Computed values

In at the Si position (site 3 of 3) in SnSiGe2 (P3m1, trigonal) (substitution level 1/9) was studied in optB86b-vdW (remark: doubtful: it includes the strain energy of another functional's geometry), where its substitution energy E_sub equals 0.1 eV.
Fe at the Nb position in WNbS3Te (P3m1, trigonal) (substitution level 1/4) was studied in r²SCAN+rVV10 (remark: doubtful: it includes the strain energy of another functional's geometry), where its substitution energy E_sub equals 1.3 eV.
Within PBEsol, Al at the Zn position (next to 12 Zn) in MoZn7 (Fm-3m, cubic) (substitution level 1/28) is found to have a substitution energy E_sub of 0.1 eV.
Within PBEsol, substitutional Ta in bcc vanadium metal (substitution level 1/32) (remark: doubtful: it includes the strain energy of another functional's geometry) is found to have a substitution energy E_sub of 0.2 eV.
Within PBE+D3, O at the N position (site 5 of 8) in Si5GeN8 (Pm, monoclinic) (substitution level 1/16) (remark: doubtful: it includes the strain energy of another functional's geometry) is found to have a substitution energy E_sub of 1.1 eV.
Al at the Ir position in rutile-type iridium(IV) oxide (substitution level 1/8) was studied in PW91 (remark: doubtful: it includes the strain energy of another functional's geometry), where its substitution energy E_sub equals -5.4 eV.
Ti at the Sc position in Na3ScCl6 (P2_1/c, monoclinic) (substitution level 1/4) was studied in r2SCAN (remark: doubtful: it includes the strain energy of another functional's geometry), where its substitution energy E_sub equals 2.2 eV.
Al at the As position in V6SiAs (Pm-3, cubic) (substitution level 1/4) was studied in r2SCAN, where its substitution energy E_sub equals 1.7 eV.
Within TPSS, Se substituting for Sb in InAlNSb (R3m) (1 in 7) (remark: doubtful: it includes the strain energy of another functional's geometry) is found to have a substitution energy E_sub of -1.7 eV.
Within optB88-vdW, Bi at the Sn position in TaSnSe4 (P2/m, monoclinic) (substitution level 1/4) (remark: doubtful: it includes the strain energy of another functional's geometry) is found to have a substitution energy E_sub of 0.2 eV.
N at the C position (site 4 of 4) in ZrTa6C7 (C2/m, monoclinic) (substitution level 1/21) was studied in PBE, where its substitution energy E_sub equals -1.2 eV.
P at the Ge position in Si4GeC3 (P-43m, cubic) (substitution level 1/4) was studied in PBE, where its substitution energy E_sub equals -2.6 eV.
Within PBE, Al at the Ge position in Ru4GeSi3 (R3, rhombohedral) (substitution level 1/4) (remark: doubtful: it includes the strain energy of another functional's geometry) is found to have a substitution energy E_sub of -0.8 eV.
Within AM05, Zn at the Ni position in dinickel boride (I4/mcm, tetragonal) (substitution level 1/16) (remark: doubtful: it includes the strain energy of another functional's geometry) is found to have a substitution energy E_sub of 0.6 eV.
Within PET-OMat-S+D3(BJ) (machine-learned potential), Bi substituting for Sn in chalcopyrite ZnSnP2 (I-42d) (1 in 8) is found to have a substitution energy E_sub of 1.5 eV.
Mn at the Si position in Ge7Si (P3m1, trigonal) (substitution level 1/4) was studied in PBEsol (remark: doubtful), where its substitution energy E_sub equals 1.7 eV.